DFT results

| Crystal | Space group | Case | Method | Remark | Result |
|---|---|---|---|---|---|
| zinc-blende AlAs | F-43m | As on Al's site, charge 0, atom: As with 4 As at 2.59 to 2.61 Å, part of the defect | HSE06 ΔSCF on r2SCAN geometries | such values missed their lab check | As 3d binding energy shift with respect to the pristine bulk 1.11 eV |
| alpha-GaN | - | As–vacancy defect pair (As_{N}–V_{N}), charge -1, atom: As with 4 Ga at 2.27 to 2.33 Å, part of the defect | HSE06 ΔSCF on r2SCAN geometries | such values missed their lab check | As 3d core-level binding energy shift relative to substitutional As on the Ga site in charge state +2 -5.40 eV |
| zinc-blende GaAs | F4̄3m | Sn–vacancy defect pair (Sn_{Ga}–V_{Ga}), charge -2, atom: As with 2 Ga at 2.45 Å and 1 Sn at 2.59 Å, 2.1 Å from the defect | r2SCAN ΔSCF | such values missed their lab check; one k-point can split like atoms by about 0.3 eV | As 3d binding energy shift with respect to the pristine bulk -0.72 eV; initial-state contribution to the As 3d core-level shift relative to the perfect crystal -0.65 eV; core-hole screening component of the arsenic 3d XPS chemical shift vs. the defect-free crystal -0.07 eV |
| 4H-SiC | P63mc | As on Si's site next to interstitial N, 4H polytype, charge 0, on the Si site with 4 C at 1.89 to 1.90 Å, atom: As with 4 C at 1.88 to 1.93 Å, part of the defect | r2SCAN ΔSCF | such values missed their lab check | As 3d core-level binding energy shift relative to substitutional As on the Si site in charge state +1 -0.78 eV; As 3d BE shift due to initial-state effects, relative to the As-on-Si defect at q = +1 -0.74 eV; final-state component of the As 3d CLS (vs. As_Si with q = +1) -0.04 eV |
| As-terminated GaAs(001)/Al₂O₃ heterostructure | - | As atom (bonded to 4 Ga at 2.45 to 2.46 Å; 9.4 Å into the GaAs from the interface) in a stack | PBEsol ΔSCF on HSE06 geometries | atoms' shifts narrowly missed their lab check; one small model of the interface | E_B − ⟨E_B⟩ for As 3d (average taken inside the GaAs) 0.01 eV; initial-state As 3d CLS (vs. GaAs interior average) 0.01 eV; total minus initial-state As 3d core-level shift (both relative to the mean line inside the GaAs) 0.00 eV |
| CuAu-type InGaAs₂ | - | vacancy–H defect pair (V_{In}–Hᵢ), In and Ga in alternate (001) planes (the real alloy is mostly random), charge -2, atom: As with 1 H at 1.51 Å, 2 Ga at 2.49 Å and 1 In at 2.64 Å, 1.5 Å from the defect | PBEsol ΔSCF on r2SCAN geometries | such values missed their lab check; one k-point can split like atoms by about 0.3 eV | As 3d binding energy shift with respect to the pristine bulk -0.02 eV |
| cubic BAs | F4̄3m | H–H defect pair (Hᵢ–Hᵢ), charge 0, atom: As with 4 B at 2.03 to 2.07 Å, 2.4 Å from the defect | HSE06 ΔSCF on r2SCAN geometries | such values missed their lab check | As 3d binding energy shift with respect to the pristine bulk -0.18 eV |
| diamond-cubic Ge | - | As–As defect pair (As_{Ge}–As_{Ge}), at the measured lattice, charge 0, atom: As with 3 Ge at 2.47 Å, part of the defect | HSE06 ΔSCF on r2SCAN geometries | such values missed their lab check; one k-point can split like atoms by about 0.3 eV | As 3d core-level binding energy shift relative to substitutional As on the Ge site in charge state +1 -0.98 eV |
| As-terminated In₀.₅Ga₀.₅As(001)/Al₂O₃ heterostructure | - | As atom (bonded to 1 Al at 2.44 Å, 1 As at 2.49 Å, 1 Ga at 2.59 Å and 1 In at 2.70 Å; 4.8 Å from the defect's centre; 1.1 Å into the In0.5Ga0.5As from the interface) at a regular As-As bond with added H (charge +1; 1.4 Å into the In0.5Ga0.5As from the interface) in a stack | r2SCAN ΔSCF on HSE06 geometries | atoms' shifts narrowly missed their lab check; one small model of the interface; the alloy is an ordered stand-in | E_B(As 3d, with defect) − E_B(As 3d, same atom without defect) 1.10 eV |
| AlAs grown pseudomorphically on GaAs(001) | - | As atom (bonded to 4 Al at 2.46 Å; 2.1 Å into the AlAs from the interface) in a stack | PBEsol ΔSCF on HSE06 geometries | atoms' shifts narrowly missed their lab check; one small model of the interface; includes this model's interface dipole | E_B − ⟨E_B⟩ for As 3d (average taken inside the GaAs) -0.12 eV; initial-state As 3d CLS (vs. GaAs interior average) -0.35 eV; total minus initial-state As 3d core-level shift (both relative to the mean line inside the GaAs) 0.23 eV |